DFT results

W(100) without adsorbates, one impact of a neutral 8 eV He atom, incident along the normal, on a line that passes 1.81 Å from W at the top and 1.89 Å from W at the top, slab at 0 K, at the moment of the greatest force on the projectile
functional: PBEsol on r²SCAN geometries
remark: not checked against measurements; one trajectory, not a mean
potential energy (relative to the slab at rest and the projectile far away): 6.98 eV

ZnS (P6_3mc), deformation-type intrinsic stacking fault (I2) on (0001)
functional: HSE06 on r²SCAN geometries
fault energy: -6.6 mJ/m²

non-crystalline HfO2 with 6.7 surface OH groups per square nanometer, tetrakis(ethylmethylamido)hafnium adsorbed on a full inhibitor layer of aniline (bound by aniline + OH* → C6H6N* + H2O; 4.2 per nm²), less one molecule per cell,, simulation cell cross-section 1.19 nm²
functional: r²SCAN+rVV10
remark: crowded by its periodic images; one patch of a glass that a learned potential made
shortest distance from the molecule's H to an inhibitor's H: 2.03 Å
height of the precursor's Hf above the undisturbed layer's top heavy atom: 1.1 Å
net Bader charge of the adsorbed molecule: -0.01 e

gas-phase reaction RuH2(PF3)4 → RuH(PF3)4 + H
functional: ωB97M-V//PBE0-D3(BJ)
remark: not checked against measurements
bond dissociation enthalpy at 298 K: 322.1 kJ/mol
Gibbs energy of reaction at 298 K and 1 bar: 289 kJ/mol
Gibbs energy of reaction at 500 K and 1 bar: 266 kJ/mol
Gibbs energy of reaction at 700 K and 1 bar: 243 kJ/mol

rhodium–lutetium neutral-atom pair in isolation, zero of energy at infinitely separated atoms, lowest electronic state obtained
functional: scalar-relativistic MP2
remark: not checked against measurements; less sure, as one determinant describes the pair poorly; far from CCSD(T), as second order isn't enough
interaction energy (1.5 Å apart): 10.40 eV
interaction energy (1.6 Å apart): 3.117 eV

the gas-phase oxidative addition Ir(C2H4)Cp + H2O → IrH(C2H4)Cp(OH)
functional: ωB97X-D3(BJ)
Hirshfeld charge on the Ir in the product: 0.23 e

cluster of 3 W atoms on a single layer of 1T-PtSe2
functional: r²SCAN+rVV10
remark: this method missed its lab check; reactions weren't searched for, so a lower one may exist
energy of a form that breaks surface bonds, relative to the lowest intact form: -7.50 eV

gas-phase dissociative ionization e⁻ + BH2(NHtBu) → BH2 + NHtBu⁺ (rearranged) + 2 e⁻
functional: B2GP-PLYP-D3(BJ)//ωB97X-D3(BJ)
remark: not checked against measurements
thermochemical threshold energy at 0 K: 10.70 eV

the gas-phase reaction Hhfac → CF3CCC(CF3)O + H2O, Hhfac: hexafluoroacetylacetone (enol), hfac: hexafluoroacetylacetonate
functional: rev-vdW-DF2//PBE0-D3(BJ)
remark: not checked against measurements
reaction enthalpy at 298 K: 219.1 kJ/mol

amorphous mixed oxide of indium, gallium and zinc in the atomic proportions 1:1:2, O atom (bonded to 1 In, 1 Ga and 2 Zn; 3.85 Å from the defect) at an O vacancy holding two H (charge +2; as one H on metal and a hydroxyl; the missing O was bonded to 1 In and 3 Zn; nearest metals Zn at 2.0 Å, Zn at 2.0 Å, In at 2.1 Å, Zn at 2.4 Å and Zn at 3.6 Å)
functional: r2SCAN meta-GGA
remark: such values missed their lab check; a learned potential made the glass
quadrupole coupling C_Q of ¹⁷O: 2.22 MHz
field-gradient asymmetry η: 0.68

2,3-dimethyl-1,3-butadiene adsorbed on α-cristobalite SiO2(101) with 4.9 single silanols per nm², coverage 0.61 per nm², intact
functional: ωB97M-V//r²SCAN+rVV10
remark: the same calculation in r2SCAN+rVV10 missed its lab check
adsorption energy (negative if bound): -0.61 eV

the gas-phase oxidative addition Co(CO)2(NO) + HI → CoHI(CO)2(NO)
functional: ωB97X-D3(BJ)
remark: spin-contaminated
Hirshfeld charge on the Co in the first reactant: 0.10 e

reaction C2N2(g) + e⁻ → CN⁺(g) + CN(g) + 2e⁻, parent molecule: cyanogen
functional: CCSD(T)//ωB97X-D3(BJ)
thermochemical threshold energy at 0 K: 19.83 eV

reaction Ta(N(CH3)2)2(NH)* → Ta(N(CH3)2)2* + NH* on N-terminated ε-TaN(10-11)
functional: rev-vdW-DF2
remark: this method missed its lab check; the saddle has no imaginary mode on a rigid slab; the barrier may be too low, as DFT didn't follow the whole path
activation barrier from the adsorbed reactant: 1.22 eV

[Bi(OH)(H2O)5]2+ (solvent: water), pentagonal pyramidal, singlet
functional: B3LYP-D4/C-PCM with no outer waters
bond length from Bi to hydroxide: 2.106 Å
shortest bond length from Bi to water: 2.491 Å
longest bond length from Bi to water: 2.534 Å

Bi adatom on free-standing 1L 1H-WS2 with a V_W + 3V_S defect complex of adjacent sites, cut from the upper face, adatom binding site reached from the lower side
functional: r²SCAN+rVV10
remark: this method missed its lab check
height above the sheet's mid-plane: -2.29 Å

NiAl (Pm-3m), suspended (110)-oriented film, 1.21 nm in thickness,, slab of 6 atomic layers, ordered N adlayer (8.6 atoms/nm²) on the top surface, 300 K, transport along [001], projected onto atomic spheres
functional: r2SCAN meta-GGA
remark: the adsorbed layer is unstable against desorbing as molecules
share of the ballistic conductance (layer 6 from the top, Al/Ni): 17.4 %

β-Si3N4 (P63/m), Au on Si's site, charge +1, spin 1, about C1 symmetry, nucleus: Au with 4 N at 1.94 to 2.14 Å, part of the defect, 1.94 Å from the atom with the most spin
functional: PBEsol on HSE06 geometries
remark: transition-metal guests' couplings missed their lab check; the orbital term is left out, and may be large
isotropic ¹⁹⁷Au hyperfine coupling a: -44.4 MHz
axial ¹⁹⁷Au hyperfine coupling b (A∥ = a + 2b): 6.87 MHz

amorphous mixed oxide of indium, gallium and zinc in the atomic proportions 2:1:1, O atom (neighbours Ga at 1.86 Å (which has 4 O), Ga at 1.97 Å (5 O), In at 2.11 Å (6 O); 2.4 Å from the defect) at an O vacancy (charge 0; the missing O was bonded to 2 Ga and 1 Zn; nearest metals Zn at 1.5 Å, Ga at 1.6 Å, Ga at 2.3 Å, Ga at 2.5 Å and Ga at 3.4 Å), spectral broadening 1 eV, measured ZnO peak used as the energy calibration standard
functional: LAK with a full core hole on r²SCAN geometries
remark: such values missed their lab check; a learned potential made the glass
onset of the O K-edge absorption (where the cross-section reaches 0.25 Mb): 531.61 eV
centroid of the O K-edge absorption (over 528 to 548 eV): 539.02 eV
peak energy of the O K-edge absorption (1st of 3 peaks): 534.8 eV
peak energy of the O K-edge absorption (2nd of 3 peaks): 540.3 eV
peak energy of the O K-edge absorption (3rd of 3 peaks): 545.5 eV

HfBr3* → HfBr2* + Br* on Hf/N-terminated HfN(100)
functional: r²SCAN+rVV10//rev-vdW-DF2
remark: the same calculation in rev-vdW-DF2 missed its lab check; the program warned about an electronic state
activation barrier from the adsorbed reactant: 0.35 eV

In3AlAs4 (P-43m), Ru substituting for Al (Ru_{Al}), chemically ordered alloy
functional: DD-RSH-CAM
highest stable charge: 1 e
lowest stable charge: -1 e

clean Ge(001)-(2×1), reaction GeH4(g) → GeH3* + H* (dissociative adsorption; GeH3 goes to the Ge atom and H to the Ga atom) at the two atoms of one dimer (bare Ge and bare Ga), periodic surface cell, 2.56 nm²
functional: r²SCAN+rVV10
Ge-Ge distance at the transition state (a bond that the reaction forms): 2.89 Å
H-Ga distance at the transition state (a bond that the reaction forms): 1.65 Å
Ge-H distance at the transition state (a bond that the reaction breaks): 1.88 Å
lower bound on the transition state's imaginary frequency: 382 cm-1

non-crystalline Ta2O5 with 4.7 surface OH groups per square nanometer, inhibitor layer of aniline (bound by aniline + OH* → C6H6N* + H2O), simulation cell cross-section 1.27 nm²
functional: HSE06-D3(BJ)//r²SCAN+rVV10
remark: r2SCAN+rVV10 missed its lab check on layers' densities and losses; one patch of a glass that a learned potential made; the full layer is unfavourable at 200 °C and 100 Pa; the slab has a lower form
reaction energy per added molecule (from 3.1 to 3.9 per nm²): 0.19 eV

polar orthorhombic (Pca21) Hf0.5Zr0.5O2 with Ge on 6.25% of the cation sites, film orientation (001), biaxial strain +1%, alloy model: one Hf15Zr15Ge2O64 SQS, domain state: single, tensor axes: 1 = long axis, 3 = P direction from the fluorite reference
functional: r2SCAN meta-GGA
remark: not checked against measurements
piezoelectric constant e33: -2.17 C/m²
piezoelectric constant e31: -3.46 C/m²
piezoelectric constant e32: -1.88 C/m²
piezoelectric constant e15: -0.68 C/m²
piezoelectric constant e24: 0.68 C/m²